With r²SCAN shifted to the HSE06 gap + SOC, we obtain for BiGaAl2O6 in C2/c a long-wavelength refractive index of 1.98, a high-frequency dielectric constant of 3.91, a n at 589 nm of 2.05, a zero-frequency electronic birefringence Δn(0) of 0.110, an optical anisotropy Δn (589 nm) of 0.106 and an Abbe number Vd of 19.
With r²SCAN shifted to the HSE06 gap, we obtain for KBaRhO3 in C2/m a long-wavelength refractive index of 2.16, a high-frequency dielectric constant of 4.66, a n at 589 nm of 2.33, a zero-frequency electronic birefringence Δn(0) of 0.391, an optical anisotropy Δn (589 nm) of 0.535 and a direct absorption onset at α = 1 μm⁻¹ of 2.31 eV.
With r²SCAN shifted to the HSE06 gap, we obtain for BeAlH5 in C2/c a long-wavelength refractive index of 1.81, a high-frequency dielectric constant of 3.28, a n at 589 nm of 1.85, a zero-frequency electronic birefringence Δn(0) of 0.039, an optical anisotropy Δn (589 nm) of 0.043 and an Abbe number Vd of 33.
With r²SCAN shifted to the HSE06 gap, we obtain for PbBiNpO6 in P4_2nm a long-wavelength refractive index of 2.25, a high-frequency dielectric constant of 5.06, a n at 589 nm of 2.38, a zero-frequency electronic birefringence Δn(0) of 0.096, an optical anisotropy Δn (589 nm) of 0.088 and a direct absorption onset at α = 1 μm⁻¹ of 3.04 eV.
With r²SCAN shifted to the HSE06 gap + SOC, we obtain for Ba8AgBi5 in I-4 a long-wavelength refractive index of 3.57, a high-frequency dielectric constant of 12.7, a n at 589 nm of 3.10, a zero-frequency electronic birefringence Δn(0) of 0.272, an optical anisotropy Δn (589 nm) of 0.131 and a direct absorption onset at α = 1 μm⁻¹ of 0.90 eV.
Calculations on C8H24Cl2N2Si4 in P2_1/c with r²SCAN+rVV10 shifted to the HSE06 gap yield a long-wavelength refractive index of 1.58, a high-frequency dielectric constant of 2.51, a n at 589 nm of 1.60, a zero-frequency electronic birefringence Δn(0) of 0.028, an optical anisotropy Δn (589 nm) of 0.031 and an Abbe number Vd of 55.
Calculations on KPbCeCl6 in P-31c with r²SCAN+U shifted to the HSE06 gap yield a long-wavelength refractive index of 1.63, a high-frequency dielectric constant of 2.66, a n at 589 nm of 1.65, a zero-frequency electronic birefringence Δn(0) of 0.040, an optical anisotropy Δn (589 nm) of 0.043 and an Abbe number Vd of 49.
Calculations on CoMn3O8 in P6_3mc with r²SCAN+U shifted to the HSE06 gap yield a long-wavelength refractive index of 2.70, a high-frequency dielectric constant of 7.28, a n at 589 nm of 2.99, a zero-frequency electronic birefringence Δn(0) of 0.041, an optical anisotropy Δn (589 nm) of 0.024 and a direct absorption onset at α = 1 μm⁻¹ of 2.39 eV.
Calculations on Ba2P3 in P2_1/c with r²SCAN+rVV10 shifted to the HSE06 gap yield a long-wavelength refractive index of 3.02, a high-frequency dielectric constant of 9.13, a n at 589 nm of 3.81, a zero-frequency electronic birefringence Δn(0) of 0.186, an optical anisotropy Δn (589 nm) of 0.604 and a direct absorption onset at α = 1 μm⁻¹ of 1.72 eV.
With r²SCAN shifted to the HSE06 gap, we obtain for Cs6CaF8 in R-3 a long-wavelength refractive index of 1.53, a high-frequency dielectric constant of 2.33, a n at 589 nm of 1.54, a zero-frequency electronic birefringence Δn(0) of 0.004, an optical anisotropy Δn (589 nm) of 0.005 and an Abbe number Vd of 75.
Calculations on Li2AgSbS4 in I-4 with r²SCAN shifted to the HSE06 gap yield a long-wavelength refractive index of 2.27, a high-frequency dielectric constant of 5.16, a n at 589 nm of 2.45, a zero-frequency electronic birefringence Δn(0) of 0.079, an optical anisotropy Δn (589 nm) of 0.124 and a direct absorption onset at α = 1 μm⁻¹ of 2.51 eV.
Calculations on Na2Cd2PoO6 in C2/m with r²SCAN shifted to the HSE06 gap yield a long-wavelength refractive index of 1.93, a high-frequency dielectric constant of 3.74, a n at 589 nm of 2.01, a zero-frequency electronic birefringence Δn(0) of 0.094, an optical anisotropy Δn (589 nm) of 0.102 and a direct absorption onset at α = 1 μm⁻¹ of 2.93 eV.
Calculations on Cs2KTlF6 in Fm-3m with r²SCAN shifted to the HSE06 gap yield a long-wavelength refractive index of 1.52, a high-frequency dielectric constant of 2.30, a n at 589 nm of 1.53, an Abbe number Vd of 63, a direct absorption onset at α = 1 μm⁻¹ of 6.33 eV and a calculated onset energy in excess of the band gap Eg of 0.48 eV.
With r²SCAN shifted to the HSE06 gap + SOC, we obtain for RbAg2BiCl6 in R3 a long-wavelength refractive index of 1.95, a high-frequency dielectric constant of 3.82, a n at 589 nm of 2.03, a zero-frequency electronic birefringence Δn(0) of 0.021, an optical anisotropy Δn (589 nm) of 0.029 and an Abbe number Vd of 14.
With r²SCAN+rVV10 shifted to the HSE06 gap, we obtain for Pb2SnCl8 in C2/m a long-wavelength refractive index of 2.03, a high-frequency dielectric constant of 4.11, a n at 589 nm of 2.10, a zero-frequency electronic birefringence Δn(0) of 0.044, an optical anisotropy Δn (589 nm) of 0.055 and an Abbe number Vd of 17.
With r²SCAN+rVV10 shifted to the HSE06 gap, we obtain for CH8BN in Pnma a long-wavelength refractive index of 1.54, a high-frequency dielectric constant of 2.37, a n at 589 nm of 1.55, a zero-frequency electronic birefringence Δn(0) of 0.036, an optical anisotropy Δn (589 nm) of 0.039 and an Abbe number Vd of 62.